DFT results

| compound | space group | case | functional | density of states within about 0.4 eV of the Fermi level [states/eV per atom] |
|---|---|---|---|---|
| RhAuCu4 | F-43m | neutral Au-on-Cu antisite, 24-atom cell | OFR2 | 0.466 |
| ordered MoSe0.5Te1.5 | - | neutral antisite Mo on the Se sublattice in a sheet, 36-atom cell | HSE12 | 0.198 |
| Hf3Ti7Ga3Sb3 | P-62m | neutral Ga-on-Sb antisite, 32-atom cell | TM | 0.745 |
| La2Pt6Pd2P | Cm | - | DFT (PBEsol) | 0.460 |